Formula; Symmetry; System; Functional; Result; observed
NaMgBO3; C2/c; neutral Mg antisite on the Na site (Mg_Na), 36 atoms/cell; GGA-PBEsol; "calculated widest gap near the Fermi level 3.423 eV; calculated gap between filled and empty levels 0.000 eV"; -
Mo3InTe3; P63/m; -; GGA-PBE; calculated band gap 0.00 eV; band gap = 0 eV (a metal, no gap)